Compound & Symmetry & Case & Theory & Remark & E$_{form}$ [eV] \\
\hline
CdMgS$_{6}$Zn$_{4}$ & P3m1 & neutral S-site vacancy (site 4 of 6), vs. pure elements, 36 atoms/cell & DFT (PBEsol) & - & 3.87 \\
BaSn$_{2}$Te$_{3}$ & Pmc2$_{1}$ & neutral Ba-site vacancy, vs. pure elements, 24 atoms/cell & r2SCAN meta-GGA & - & 4.73 \\
N$_{2}$Ti$_{4}$Zn & Cmcm & neutral antisite Zn on the Ti sublattice (14-fold site), vs. pure elements, 42 atoms/cell & HSE06 hybrid DFT & doubtful: it includes the strain energy of another functional's geometry & 2.14 \\
Pt2Cu & P3m1 & neutral Cu vacancy (next to 5 Cu and 7 Pt), 36-atom cell, Pt-rich & DFT (PBEsol) & - & 1.03 \\
BiCsGaH & P3m1 & neutral Ga-site vacancy, vs. pure elements, 36 atoms/cell & HSE06 hybrid DFT & doubtful: it includes the strain energy of another functional's geometry & 1.67 \\
cubic Cs$_{2}$RbAlCl$_{6}$ & Fm$\bar{3}$m, no. 225 & neutral native Cl interstitial, 30-atom cell, from the pure elements & DFT-LDA & doubtful: it includes the strain energy of another functional's geometry & 0.13 \\
Co$_{3}$CuNb$_{2}$ & R-3m & neutral antisite Co on the Nb sublattice, vs. pure elements, 24 atoms/cell & HSE06 hybrid DFT & doubtful: it includes the strain energy of another functional's geometry & -9.65 \\
VIn2AlO6 & R3 & neutral In vacancy (site 2 of 2), 40-atom cell, from the pure elements & r2SCAN meta-GGA & - & 2.03 \\
AuK$_{3}$Se$_{2}$ & R-3c & neutral Au-site vacancy, vs. pure elements, 24 atoms/cell & optPBE-vdW & doubtful: it includes the strain energy of another functional's geometry & 1.65 \\
FeNiO$_{4}$Sn & Imma & neutral Fe-site vacancy, vs. pure elements, 28 atoms/cell & optPBE-vdW & doubtful: it includes the strain energy of another functional's geometry & 0.51 \\
CaPt3Cu2 & P6/mmm & neutral Cu vacancy, 36-atom cell, from the pure elements & HSE06 hybrid DFT & doubtful: it includes the strain energy of another functional's geometry & 1.05 \\
CaCuGaPd & R3m & neutral antisite Ca on the Pd sublattice, vs. pure elements, 32 atoms/cell & DFT (PBEsol) & - & 1.39 \\
Ga5As2Sb3 & Cm & neutral As vacancy (site 2 of 2), 30-atom cell, from the pure elements & vdW-DF3-opt1 & doubtful: it includes the strain energy of another functional's geometry & 2.70 \\
NbW$_{3}$ & Fm-3m & neutral Nb-site vacancy, 32-atom supercell, W-rich conditions & DFT (PBEsol) & - & 4.20 \\
Zr3Pt4Sb4 & I-42m & neutral Zr-on-Sb antisite (4-fold site), 33-atom cell, from the pure elements & DFT (PBEsol) & - & 1.85 \\
GaInO$_{4}$Zn & R3m & neutral S at an interstitial site, vs. pure elements, 28 atoms/cell & DFT (PBEsol) & - & 3.90 \\
TiMo2TaSi4 & Pmm2 & neutral Mo-on-Ti antisite, 32-atom cell, from the pure elements & BLYP & doubtful: it includes the strain energy of another functional's geometry & 0.93 \\
W2Mo5 & I4/mmm & neutral W-on-Mo antisite (next to 8 Mo), 35-atom cell, Mo-rich & DFT (PBEsol) & - & 0.02 \\
Y4BiAs2Se & P2/m & neutral As vacancy (site 1 of 2), 32-atom cell, from the pure elements & DFT-LDA & doubtful: it includes the strain energy of another functional's geometry & 4.16 \\
pyrochlore Ir$_{2}$Lu$_{2}$O$_{7}$ & - & neutral antisite Lu on the Ir sublattice, vs. pure elements, 44 atoms/cell & r2SCAN meta-GGA & - & -6.45 \\
As$_{5}$Ga$_{4}$In$_{2}$P & Cm & neutral As-site vacancy (site 3 of 5), vs. pure elements, 36 atoms/cell & PET-OMat-S (machine-learned potential) & - & 2.95 \\
Y4Ir7Ge6 & Im-3m & neutral Ir-on-Y antisite, 34-atom cell, from the pure elements & DFT (PBEsol) & - & 4.26 \\
orthorhombic Cs$_{2}$AgAs & Cmcm, no. 63 & neutral Cu in an interstitial position, 32-atom cell, from the pure elements & PET-OMat-S (machine-learned potential) & - & 1.67 \\
CGe$_{5}$Si$_{3}$Sn$_{3}$ & Cm & neutral antisite Sn on the Si sublattice (site 1 of 3), vs. pure elements, 36 atoms/cell & HSE06 hybrid DFT & doubtful: it includes the strain energy of another functional's geometry & 0.42 \\
ordered V$_{3}$Sn$_{0.5}$Ge$_{0.5}$ & Pm-3 & neutral Ge-site vacancy, vs. pure elements, 32 atoms/cell & r²SCAN+rVV10 & - & 5.42 \\
Zr6PtPd & Pm-3 & neutral Zr-on-Pt antisite, 32-atom cell, from the pure elements & HSE06 hybrid DFT & doubtful: it includes the strain energy of another functional's geometry & 3.80 \\
BaCo$_{2}$Ga$_{3}$ & Cmcm & neutral Ga-site vacancy (7-fold site), vs. pure elements, 24 atoms/cell & optB86b-vdW & doubtful: it includes the strain energy of another functional's geometry & 2.51 \\
S$_{2}$SeY$_{3}$ & P-3m1 & neutral Se-site vacancy, vs. pure elements, 24 atoms/cell & DFT (PBEsol) & - & 3.74 \\
As$_{3}$Ga$_{4}$N & Amm2 & neutral Li at an interstitial site, vs. pure elements, 32 atoms/cell & SG4 & doubtful: it includes the strain energy of another functional's geometry & -1.25 \\
CrHfMo$_{2}$N$_{4}$ & Pm & neutral antisite Cr on the Hf sublattice (site 2 of 2), vs. pure elements, 32 atoms/cell & DFT (PBEsol) & - & 1.25 \\
BaO$_{4}$Y$_{2}$ & Cmcm & neutral Y-site vacancy, vs. pure elements, 28 atoms/cell & r²SCAN+D3(BJ) & - & 13.24 \\
Ge$_{2}$O$_{6}$SnZn & R3 & neutral F at an interstitial site, vs. pure elements, 40 atoms/cell & r²SCAN-L & doubtful: it includes the strain energy of another functional's geometry & -1.73 \\